{"formula": "WHfS4", "sg": "C2/m", "xc": "r2SCAN+rVV10", "D(E) averaged from about 0.4 eV below to about 0.4 eV above EF [states/eV per atom]": 0.479, "isotropic shear modulus μ (Hill approximation) [GPa]": 31.80, "polycrystalline Young's modulus (Hill) [GPa]": 77.08, "Voigt-Reuss-Hill Poisson ratio ν_VRH": 0.212}
{"formula": "trigonal BaMg₂FeH₈(10-10) surface", "sg": "P-3m1", "case": "3.9-Å-thick slab", "xc": "r2SCAN", "calculated smallest direct gap [eV]": 2.049}
{"formula": "HfTiV10", "sg": "C2/m", "xc": "SOGGA", "D(E) averaged from about 0.4 eV below to about 0.4 eV above EF [states/eV per atom]": 1.611}
{"formula": "tetragonal Zr₄NbZn₅(110) surface", "sg": "P4/mmm", "case": "9.5-Å-thick slab", "xc": "HSE06", "D(E) averaged from about 0.2 eV below to about 0.2 eV above EF [states/eV per atom]": 0.574}
{"formula": "YInBi2", "sg": "P4/mmm", "xc": "PET-OMat-S (machine-learned potential)", "mean atomic volume [Å³/atom]": 30}
{"formula": "orthorhombic Pb₂CdSeTe₂", "sg": "Imm2", "xc": "r2SCAN", "unit cell dimension a [Å]": 4.412, "b-axis lattice constant [Å]": 6.315, "c [Å]": 13.25, "density ρ [g/cm3]": 7.748, "nearest-neighbor distance averaged over all atoms [Å]": 3.052, "minimum nearest-neighbour distance [Å]": 2.880}
{"formula": "Fe", "sg": "P6/mmm", "case": "(10-10) surface, 4.5 Å film", "xc": "PBEsol+SOC", "net magnetization [μ_B/atom]": 2.6}
{"formula": "monoclinic Ge₇S₂Te₅", "sg": "Cm", "case": "neutral Ge vacancy (V_Ge) (site 1 of 7), supercell size: 56 atoms, reference: pure elements", "xc": "HSE06", "remark": "doubtful: it includes the strain energy of another functional's geometry", "defect formation energy [eV]": 0.4}
{"formula": "La7Bi3N2", "sg": "Cmmm", "case": "(100) surface, 7.7 Å film", "xc": "r2SCAN+D4+SOC", "surface energy γ [J/m^2]": 0.8}
{"formula": "Y3PtPd2Sn3", "sg": "P-62m", "case": "(10-10) surface, 6.4 Å film", "xc": "HSEsol", "remark": "doubtful: it includes the strain energy of another functional's geometry", "surface energy γ [J/m^2]": 1.5}
{"formula": "Fe13Ga9", "sg": "C2/m", "case": "neutral Fe vacancy (site 5 of 6), 44-atom cell, Fe-rich", "xc": "PBEsol", "defect formation energy [eV]": 0.6}
{"formula": "monoclinic Ti₂IrGe₂", "sg": "C2/m", "case": "Sb atom occupying a Ge lattice site (Sb_Ge) (4-fold site), 1 out of 12", "xc": "PBEsol", "energy of substitution [eV]": 1.2}